Calculated properties

crystal, space group, functional, remark, ΔE_f [eV atom⁻¹]
TiTa2MoAl8, Imm2, PET-OMAD-S (machine-learned potential), -, -0.27
KRbInCuCl6, F-43m, PET-OMat-S (machine-learned potential), -, -1.48
yttrium aluminum oxide YAl3O6, R3, PBEsol, -, -3.17
sodium silver fluoride Na3Ag2F5, R-3m, SevenNet-l3i5 (machine-learned potential), -, -2.07
In3AlP2N2, Ima2, PBE, -, -0.12
ordered MoS0.5Se1.5, P3m1, PBEsol, doubtful: it includes the strain energy of another functional's geometry, -0.78
Zn5HgSTe5, Cm, PET-OMat-S (machine-learned potential), -, -0.43
In2PN, P-4m2, PBE, -, 0.09